First-principles data

At the GGA-PBEsol level, Fe substituting for Zn in chalcopyrite ZnSnAs2 (I-42d) (1 in 8) (remark: doubtful) shows a substitution energy E_sub of 1.31 eV.
According to MS-PBEl, the (100) surface of LaOBr (P4/nmm) (12.3 Å film) (remark: doubtful: it includes the strain energy of another functional's geometry) has a γ_surf of 0.55 J/m².
At the HSE level, the In2TeSe(11-20) surface (R-3m, No. 166) (6.4 Å film) shows a work function of 4.60 eV.
According to rVV10, the Pb3Mg2S3Se2(11-20) surface (R3m, No. 160) (8.1 Å film) (remark: doubtful: the cells may differ in a second way, such as a distortion that only some of them made, so their differences needn't come from the stated change) has an ionisation energy of 5.18 eV.
According to SOGGA, AgCu3Ca4Te4F4 (I-42m, No. 121) (remark: doubtful: it includes the strain energy of another functional's geometry) has a ΔH_mix relative to CaCuTeF (P4/nmm) and CaAgTeF (P4/nmm) of 10.57 meV per atom.
According to GGA-PBEsol, Mg2La3Ag (P4/mmm) (remark: without LO-TO splitting) has a highest Γ-point phonon frequency of 204 cm^-1.
At the GGA-PBEsol level, gallium substituting for silicon (10-fold site) in Ce5Si3 (I4/mcm, No. 140) (1 in 12) shows a substitution energy E_sub of 0.60 eV.
At the HSE03 level, the ZnHg2SeTe2(010) surface (Cm, No. 8) (8.8 Å film) shows an ionisation energy of 5.56 eV.
At the PET-OMat-S (machine-learned potential) level, Ta5Ru (P4/mmm) shows a mean atomic volume of 17.4 Å3/atom.
According to DFT-LDA, V2AlC MAX phase (P63/mmc) has a density of states within about 0.4 eV of the Fermi energy of 0.550 states/eV per atom.
At the vdW-DF3-opt2 level, the (11-20) surface of Sc4GaC2Sb (P-6m2) (6.6 Å film) (remark: doubtful: it includes the strain energy of another functional's geometry) shows a γ_surf of 1.49 J/m².
At the HSE level, the (101) surface of CaAu4Ag2 (I4/mmm) (12.8 Å film) (remark: doubtful: it includes the strain energy of another functional's geometry) shows a γ_surf of 0.82 J/m².
At the GGA-PBEsol level, germanium substituting for titanium in γ′-Co3Ti (25% Ge) shows a density of states within about 0.4 eV of the Fermi energy of 1.348 states/eV per atom, a spin polarisation of the electronic states near the Fermi level of -8.31 %, a total magnetic moment per cell of 1.673 μ_B and a highest spin moment of any atom of 0.159 μ_B.
At the GGA-PBEsol level, the Rh3MnSc2(010) surface (Cmmm, No. 65) (6.6 Å film) shows a calculated E_gap of 0.00 eV.
According to GGA-PBEsol, the neutral fluorine self-interstitial in TcRb2F6 (P-3m1, No. 164) (27-atom cell) (remark: doubtful: the average over energy may be far from the value at the Fermi level itself, and can even change the other way) has a density of states within about 0.4 eV of the Fermi energy of 0.794 states/eV per atom.
At the DFT-LDA level, Mo2Li2RbCsO8 (P3, No. 143) (remark: doubtful) shows a harmonic mean of the directional hole effective masses of 5.580 m_0.
According to r2SCAN+rVV10, a neutral calcium monovacancy in Rh2YCa (P4/mmm, No. 123) (32-atom cell, from the pure elements) has a defect formation enthalpy ΔH_f of 3.32 eV.
At the vdW-DF-cx level, the InZrSc2(100) surface (I4/mmm, No. 139) (8.8 Å film) shows a work function of 3.53 eV.
According to PET-MAD-S 1.6 (machine-learned potential), a neutral N vacancy (next to 3 Mo and 3 Nb) in Nb3MoN4 (P-6m2) (32-atom cell, from the pure elements) has a defect formation enthalpy ΔH_f of 0.23 eV.
At the DFT-LDA level, Pd substituting for Ir in D019 WIr3 (P63/mmc) (1 in 18) shows a density of states within about 0.4 eV of the Fermi energy of 0.606 states/eV per atom.
According to HSE, a neutral manganese monovacancy in MnTiO4 (P2/c, No. 13) (24-atom cell) (remark: not the ground state; doubtful) has a calculated widest DOS gap near the Fermi level E_F of 0.705 eV, a calculated energy gap between occupied and unoccupied states of 0.646 eV, a total magnetic moment per cell of 5 μ_B and a highest spin moment of any atom of 2.692 μ_B.
According to GGA-PBEsol, the (111) surface of Sc6In2O (Fm-3m) (15.4 Å film) has a density of states within about 0.2 eV of the Fermi energy of 1.195 states/eV per atom.
According to vdW-DF-cx, the Sr2OTe(110) surface (Cmcm, No. 63) (16.2 Å film) has a calculated minimum direct energy gap of 1.604 eV.
According to HSE, a neutral palladium monovacancy in GaPd6Ba2As (R-3m, No. 166) (30-atom cell) (remark: doubtful: the average over energy may be far from the value at the Fermi level itself, and can even change the other way) has a density of states within about 0.4 eV of the Fermi energy of 0.192 states/eV per atom.